Simulation summary

B2 ScAl [Pm-3m, No. 221], after r2SCAN structural relaxation by HSE06 + Boltzmann transport with a constant mean free path (remark: the same calculation in r2SCAN missed its lab check) => ordinary weak-field Hall coefficient at 295 K (negative if electron-like) -0.778 ×10⁻¹⁰ m³/C
strontium rhodium phosphide (SrRh2P2) [I4/mmm, No. 139], after r2SCAN structural relaxation by HSE06 + Boltzmann transport with a constant mean free path (remark: the same calculation in r2SCAN missed its lab check; the mean Hall coefficient's sign depends on the scattering that is assumed) => ordinary weak-field Hall coefficient at 295 K (negative if electron-like) (field along a) 0.251 ×10⁻¹⁰ m³/C, ordinary weak-field Hall coefficient at 295 K (negative if electron-like) (field along c) -1.69 ×10⁻¹⁰ m³/C, ordinary weak-field Hall coefficient at 295 K (negative if electron-like) (averaged over directions) -0.395 ×10⁻¹⁰ m³/C
LuAu4 [I4/m], r2SCAN structure by PBEsol + Boltzmann transport with a constant mean free path (remark: the same calculation in r2SCAN missed its lab check) => ordinary weak-field Hall coefficient at 295 K (negative if electron-like) (field along a) 3.54 ×10⁻¹⁰ m³/C, ordinary weak-field Hall coefficient at 295 K (negative if electron-like) (field along c) -0.124 ×10⁻¹⁰ m³/C, ordinary weak-field Hall coefficient at 295 K (negative if electron-like) (averaged over directions) 2.32 ×10⁻¹⁰ m³/C
yttrium nickel aluminum germanide (Y3NiAl3Ge2) [P-62m, No. 189], after r2SCAN structural relaxation by HSE06 + Boltzmann transport with a constant relaxation time (remark: the same calculation in r2SCAN missed its lab check on Hall coefficients for a constant mean free path; a component's sign depends on the scattering that is assumed) => ordinary weak-field Hall coefficient at 295 K (negative if electron-like) (field along a) 0.492 ×10⁻¹⁰ m³/C, ordinary weak-field Hall coefficient at 295 K (negative if electron-like) (field along c) -1.53 ×10⁻¹⁰ m³/C, ordinary weak-field Hall coefficient at 295 K (negative if electron-like) (averaged over directions) -0.182 ×10⁻¹⁰ m³/C
cubic perovskite ScRh3B by r2SCAN + Boltzmann transport with electron-phonon scattering (remark: this method missed its lab check on Hall coefficients for a constant mean free path) => ordinary weak-field Hall coefficient at 295 K (negative if electron-like) 3.97 ×10⁻¹⁰ m³/C, phonon-limited Hall mobility at 295 K 15 cm²/(V s)
HfCo6Ge6 [P6/mmm], r2SCAN structure by LAK + Boltzmann transport with a constant mean free path (remark: the same calculation in r2SCAN missed its lab check; so anisotropic that a polycrystal's value can lie far from the mean) => ordinary weak-field Hall coefficient at 295 K (negative if electron-like) (field along a) 0.550 ×10⁻¹⁰ m³/C, ordinary weak-field Hall coefficient at 295 K (negative if electron-like) (field along c) 4.24 ×10⁻¹⁰ m³/C, ordinary weak-field Hall coefficient at 295 K (negative if electron-like) (averaged over directions) 1.78 ×10⁻¹⁰ m³/C
niobium ruthenium boride (NbRuB) [Pmma, No. 51], structure optimized with r2SCAN, axes chosen so that a > c > b by r2SCAN + Boltzmann transport with a constant mean free path (remark: this method missed its lab check; a component's sign depends on the scattering that is assumed; so anisotropic that a polycrystal's value can lie far from the mean) => ordinary weak-field Hall coefficient at 295 K (negative if electron-like) (field along a) -0.344 ×10⁻¹⁰ m³/C, ordinary weak-field Hall coefficient at 295 K (negative if electron-like) (field along b) -10.7 ×10⁻¹⁰ m³/C, ordinary weak-field Hall coefficient at 295 K (negative if electron-like) (field along c) -3.17 ×10⁻¹⁰ m³/C, ordinary weak-field Hall coefficient at 295 K (negative if electron-like) (averaged over directions) -4.74 ×10⁻¹⁰ m³/C
niobium cobalt silicide (NbCoSi) [Pnma, No. 62], structure optimized with r2SCAN, axes chosen so that c > a > b by r2SCAN with spin–orbit coupling + Boltzmann transport with a constant mean free path (remark: the same calculation in r2SCAN missed its lab check; the mean Hall coefficient's sign depends on the scattering that is assumed) => ordinary weak-field Hall coefficient at 295 K (negative if electron-like) (field along a) -7.95 ×10⁻¹⁰ m³/C, ordinary weak-field Hall coefficient at 295 K (negative if electron-like) (field along b) 10.3 ×10⁻¹⁰ m³/C, ordinary weak-field Hall coefficient at 295 K (negative if electron-like) (field along c) 10.7 ×10⁻¹⁰ m³/C, ordinary weak-field Hall coefficient at 295 K (negative if electron-like) (averaged over directions) 4.35 ×10⁻¹⁰ m³/C
intermetallic Li8Pb3 [R-3m, No. 166], after r2SCAN structural relaxation by LAK + Boltzmann transport with a constant relaxation time (remark: the same calculation in r2SCAN missed its lab check on Hall coefficients for a constant mean free path; so anisotropic that a polycrystal's value can lie far from the mean) => ordinary weak-field Hall coefficient at 295 K (negative if electron-like) (field along a) -1.22 ×10⁻¹⁰ m³/C, ordinary weak-field Hall coefficient at 295 K (negative if electron-like) (field along c) 3.15 ×10⁻¹⁰ m³/C, ordinary weak-field Hall coefficient at 295 K (negative if electron-like) (averaged over directions) 0.237 ×10⁻¹⁰ m³/C
PdTeI [P42/mmc], r2SCAN structure by HSE06 + Boltzmann transport with a constant relaxation time (remark: the same calculation in r2SCAN missed its lab check on Hall coefficients for a constant mean free path; without dispersion, so weakly bound layers or chains may lie too far apart; so anisotropic that a polycrystal's value can lie far from the mean; numerically unsure, as it hardly conducts in one direction) => ordinary weak-field Hall coefficient at 295 K (negative if electron-like) (field along a) -1.96 ×10⁻¹⁰ m³/C, ordinary weak-field Hall coefficient at 295 K (negative if electron-like) (field along c) -297 ×10⁻¹⁰ m³/C, ordinary weak-field Hall coefficient at 295 K (negative if electron-like) (averaged over directions) -100 ×10⁻¹⁰ m³/C
intermetallic Pd3In [Pm-3m, No. 221] by RPBE + Boltzmann transport with electron-phonon scattering (remark: the same calculation in r2SCAN missed its lab check on Hall coefficients for a constant mean free path) => ordinary weak-field Hall coefficient at 295 K (negative if electron-like) -0.440 ×10⁻¹⁰ m³/C, phonon-limited Hall mobility at 295 K 3.6 cm²/(V s)
intermetallic Ca2Hg [Pnma, No. 62], structure optimized with r2SCAN, axes chosen so that c > a > b by HSE06 + Boltzmann transport with a constant mean free path (remark: the same calculation in r2SCAN missed its lab check; so anisotropic that a polycrystal's value can lie far from the mean) => ordinary weak-field Hall coefficient at 295 K (negative if electron-like) (field along a) -6.81 ×10⁻¹⁰ m³/C, ordinary weak-field Hall coefficient at 295 K (negative if electron-like) (field along b) -7.75 ×10⁻¹⁰ m³/C, ordinary weak-field Hall coefficient at 295 K (negative if electron-like) (field along c) -6.61 ×10⁻¹⁰ m³/C, ordinary weak-field Hall coefficient at 295 K (negative if electron-like) (averaged over directions) -7.06 ×10⁻¹⁰ m³/C
intermetallic LuPtAl [Pnma, No. 62], structure optimized with r2SCAN, axes chosen so that c > a > b by LAK + Boltzmann transport with a constant mean free path (remark: the same calculation in r2SCAN missed its lab check; the mean Hall coefficient's sign depends on the scattering that is assumed) => ordinary weak-field Hall coefficient at 295 K (negative if electron-like) (field along a) -1.19 ×10⁻¹⁰ m³/C, ordinary weak-field Hall coefficient at 295 K (negative if electron-like) (field along b) -1.20 ×10⁻¹⁰ m³/C, ordinary weak-field Hall coefficient at 295 K (negative if electron-like) (field along c) 1.99 ×10⁻¹⁰ m³/C, ordinary weak-field Hall coefficient at 295 K (negative if electron-like) (averaged over directions) -0.132 ×10⁻¹⁰ m³/C
intermetallic Li2AgPb [F-43m, No. 216] by RPBE + Boltzmann transport with electron-phonon scattering (remark: the same calculation in r2SCAN missed its lab check on Hall coefficients for a constant mean free path) => ordinary weak-field Hall coefficient at 295 K (negative if electron-like) 2.57 ×10⁻¹⁰ m³/C, phonon-limited Hall mobility at 295 K 15 cm²/(V s)
LaAuSb [P63/mmc], r2SCAN structure by PBEsol + Boltzmann transport with a constant relaxation time (remark: the same calculation in r2SCAN missed its lab check on Hall coefficients for a constant mean free path; without dispersion, so weakly bound layers or chains may lie too far apart; its Fermi surface is small, so slight doping could change this greatly) => ordinary weak-field Hall coefficient at 295 K (negative if electron-like) (field along a) 55.9 ×10⁻¹⁰ m³/C, ordinary weak-field Hall coefficient at 295 K (negative if electron-like) (field along c) 114 ×10⁻¹⁰ m³/C, ordinary weak-field Hall coefficient at 295 K (negative if electron-like) (averaged over directions) 75.3 ×10⁻¹⁰ m³/C
calcium zinc silicide (CaZn2Si2) [I4/mmm, No. 139], after r2SCAN structural relaxation by HSE06 + Boltzmann transport with a constant relaxation time (remark: the same calculation in r2SCAN missed its lab check on Hall coefficients for a constant mean free path; a component's sign depends on the scattering that is assumed) => ordinary weak-field Hall coefficient at 295 K (negative if electron-like) (field along a) 6.62 ×10⁻¹⁰ m³/C, ordinary weak-field Hall coefficient at 295 K (negative if electron-like) (field along c) 1.00 ×10⁻¹⁰ m³/C, ordinary weak-field Hall coefficient at 295 K (negative if electron-like) (averaged over directions) 4.75 ×10⁻¹⁰ m³/C
intermetallic Ca3Cu2Al7 [R-3m, No. 166], after r2SCAN structural relaxation by PBEsol + Boltzmann transport with a constant mean free path (remark: the same calculation in r2SCAN missed its lab check) => ordinary weak-field Hall coefficient at 295 K (negative if electron-like) (field along a) 1.19 ×10⁻¹⁰ m³/C, ordinary weak-field Hall coefficient at 295 K (negative if electron-like) (field along c) 1.69 ×10⁻¹⁰ m³/C, ordinary weak-field Hall coefficient at 295 K (negative if electron-like) (averaged over directions) 1.36 ×10⁻¹⁰ m³/C
alpha-titanium aluminum carbide 312, after r2SCAN structural relaxation by r2SCAN + Boltzmann transport with a constant relaxation time (remark: this method missed its lab check on Hall coefficients for a constant mean free path; so anisotropic that a polycrystal's value can lie far from the mean) => ordinary weak-field Hall coefficient at 295 K (negative if electron-like) (field along a) 4.09 ×10⁻¹⁰ m³/C, ordinary weak-field Hall coefficient at 295 K (negative if electron-like) (field along c) 1.15 ×10⁻¹⁰ m³/C, ordinary weak-field Hall coefficient at 295 K (negative if electron-like) (averaged over directions) 3.11 ×10⁻¹⁰ m³/C
Heusler ScCu2Ga [Fm-3m], r2SCAN structure by PBEsol + Boltzmann transport with a constant mean free path (remark: the same calculation in r2SCAN missed its lab check) => ordinary weak-field Hall coefficient at 295 K (negative if electron-like) 2.56 ×10⁻¹⁰ m³/C
vanadium boride (V3B2) [P4/mbm, No. 127], after r2SCAN structural relaxation by HSE06 + Boltzmann transport with a constant mean free path (remark: the same calculation in r2SCAN missed its lab check) => ordinary weak-field Hall coefficient at 295 K (negative if electron-like) (field along a) 2.42 ×10⁻¹⁰ m³/C, ordinary weak-field Hall coefficient at 295 K (negative if electron-like) (field along c) 4.29 ×10⁻¹⁰ m³/C, ordinary weak-field Hall coefficient at 295 K (negative if electron-like) (averaged over directions) 3.04 ×10⁻¹⁰ m³/C
B2 PdAl by RPBE + Boltzmann transport with electron-phonon scattering (remark: the same calculation in r2SCAN missed its lab check on Hall coefficients for a constant mean free path) => ordinary weak-field Hall coefficient at 295 K (negative if electron-like) 0.270 ×10⁻¹⁰ m³/C, phonon-limited Hall mobility at 295 K 3.2 cm²/(V s)
zirconium nickel phosphide (Zr4NiP) [P4/mcc, No. 124], after r2SCAN structural relaxation by LAK + Boltzmann transport with a constant relaxation time (remark: the same calculation in r2SCAN missed its lab check on Hall coefficients for a constant mean free path) => ordinary weak-field Hall coefficient at 295 K (negative if electron-like) (field along a) 3.53 ×10⁻¹⁰ m³/C, ordinary weak-field Hall coefficient at 295 K (negative if electron-like) (field along c) -4.86 ×10⁻¹⁰ m³/C, ordinary weak-field Hall coefficient at 295 K (negative if electron-like) (averaged over directions) 0.733 ×10⁻¹⁰ m³/C
lithium yttrium copper phosphide (LiYCu2P2) [P-3m1, No. 164], after r2SCAN structural relaxation by HSE06 + Boltzmann transport with a constant mean free path (remark: the same calculation in r2SCAN missed its lab check; its Fermi surface is small, so slight doping could change this greatly) => ordinary weak-field Hall coefficient at 295 K (negative if electron-like) (field along a) -86.3 ×10⁻¹⁰ m³/C, ordinary weak-field Hall coefficient at 295 K (negative if electron-like) (field along c) 52.0 ×10⁻¹⁰ m³/C, ordinary weak-field Hall coefficient at 295 K (negative if electron-like) (averaged over directions) -40.2 ×10⁻¹⁰ m³/C
intermetallic Ba5Sn3 [I4/mcm, No. 140], after r2SCAN structural relaxation by r2SCAN + Boltzmann transport with a constant mean free path (remark: this method missed its lab check; its Fermi surface is small, so slight doping could change this greatly; the bands' parts of the mean Hall coefficient nearly cancel, so unequal scattering could change even its sign; so anisotropic that a polycrystal's value can lie far from the mean) => ordinary weak-field Hall coefficient at 295 K (negative if electron-like) (field along a) -121 ×10⁻¹⁰ m³/C, ordinary weak-field Hall coefficient at 295 K (negative if electron-like) (field along c) 182 ×10⁻¹⁰ m³/C, ordinary weak-field Hall coefficient at 295 K (negative if electron-like) (averaged over directions) -20.2 ×10⁻¹⁰ m³/C
hafnium diarsenide [Pnma, No. 62], structure optimized with r2SCAN, axes chosen so that c > a > b by LAK + Boltzmann transport with a constant mean free path (remark: the same calculation in r2SCAN missed its lab check; a component's sign depends on the scattering that is assumed; so anisotropic that a polycrystal's value can lie far from the mean) => ordinary weak-field Hall coefficient at 295 K (negative if electron-like) (field along a) 49.4 ×10⁻¹⁰ m³/C, ordinary weak-field Hall coefficient at 295 K (negative if electron-like) (field along b) -48.4 ×10⁻¹⁰ m³/C, ordinary weak-field Hall coefficient at 295 K (negative if electron-like) (field along c) 5.59 ×10⁻¹⁰ m³/C, ordinary weak-field Hall coefficient at 295 K (negative if electron-like) (averaged over directions) 2.18 ×10⁻¹⁰ m³/C
intermetallic LaIr5 [P6/mmm, No. 191], after r2SCAN structural relaxation by PBEsol + Boltzmann transport with a constant relaxation time (remark: the same calculation in r2SCAN missed its lab check on Hall coefficients for a constant mean free path) => ordinary weak-field Hall coefficient at 295 K (negative if electron-like) (field along a) 2.40 ×10⁻¹⁰ m³/C, ordinary weak-field Hall coefficient at 295 K (negative if electron-like) (field along c) 3.56 ×10⁻¹⁰ m³/C, ordinary weak-field Hall coefficient at 295 K (negative if electron-like) (averaged over directions) 2.78 ×10⁻¹⁰ m³/C
nickel germanide (Ni5Ge3) [C2/c, No. 15], structure relaxed with r2SCAN, axes chosen so that a > b > c by LAK + Boltzmann transport with a constant mean free path (remark: the same calculation in r2SCAN missed its lab check) => ordinary weak-field Hall coefficient at 295 K (negative if electron-like) (averaged over directions) 0.615 ×10⁻¹⁰ m³/C
lanthanum iridium silicide (LaIrSi3) [I4mm, No. 107], after r2SCAN structural relaxation by HSE06 + Boltzmann transport with a constant relaxation time (remark: the same calculation in r2SCAN missed its lab check on Hall coefficients for a constant mean free path) => ordinary weak-field Hall coefficient at 295 K (negative if electron-like) (field along a) 0.861 ×10⁻¹⁰ m³/C, ordinary weak-field Hall coefficient at 295 K (negative if electron-like) (field along c) 3.01 ×10⁻¹⁰ m³/C, ordinary weak-field Hall coefficient at 295 K (negative if electron-like) (averaged over directions) 1.58 ×10⁻¹⁰ m³/C
monoclinic Nb6C5, after r2SCAN structural relaxation, unit cell with c < a < b by HSE06 + Boltzmann transport with a constant relaxation time (remark: the same calculation in r2SCAN missed its lab check on Hall coefficients for a constant mean free path) => ordinary weak-field Hall coefficient at 295 K (negative if electron-like) (averaged over directions) -1.81 ×10⁻¹⁰ m³/C
lithium nickel nitride (Li5Ni3N3) [P-62m, No. 189], after r2SCAN structural relaxation by PBEsol + Boltzmann transport with a constant mean free path (remark: the same calculation in r2SCAN missed its lab check; a component's sign depends on the scattering that is assumed; so anisotropic that a polycrystal's value can lie far from the mean; numerically unsure, as it hardly conducts in one direction) => ordinary weak-field Hall coefficient at 295 K (negative if electron-like) (field along a) 0.119 ×10⁻¹⁰ m³/C, ordinary weak-field Hall coefficient at 295 K (negative if electron-like) (field along c) -17.3 ×10⁻¹⁰ m³/C, ordinary weak-field Hall coefficient at 295 K (negative if electron-like) (averaged over directions) -5.70 ×10⁻¹⁰ m³/C
intermetallic CaPdCd [Pnma, No. 62], structure optimized with r2SCAN, axes chosen so that c > a > b by r2SCAN + Boltzmann transport with a constant relaxation time (remark: this method missed its lab check on Hall coefficients for a constant mean free path; a component's sign depends on the scattering that is assumed) => ordinary weak-field Hall coefficient at 295 K (negative if electron-like) (field along a) 0.297 ×10⁻¹⁰ m³/C, ordinary weak-field Hall coefficient at 295 K (negative if electron-like) (field along b) -1.34 ×10⁻¹⁰ m³/C, ordinary weak-field Hall coefficient at 295 K (negative if electron-like) (field along c) -0.872 ×10⁻¹⁰ m³/C, ordinary weak-field Hall coefficient at 295 K (negative if electron-like) (averaged over directions) -0.639 ×10⁻¹⁰ m³/C
intermetallic LaCuPb [P63/mmc, No. 194], after r2SCAN structural relaxation by HSE06 + Boltzmann transport with a constant relaxation time (remark: the same calculation in r2SCAN missed its lab check on Hall coefficients for a constant mean free path; the mean Hall coefficient's sign depends on the scattering that is assumed; so anisotropic that a polycrystal's value can lie far from the mean) => ordinary weak-field Hall coefficient at 295 K (negative if electron-like) (field along a) 20.0 ×10⁻¹⁰ m³/C, ordinary weak-field Hall coefficient at 295 K (negative if electron-like) (field along c) 25.8 ×10⁻¹⁰ m³/C, ordinary weak-field Hall coefficient at 295 K (negative if electron-like) (averaged over directions) 21.9 ×10⁻¹⁰ m³/C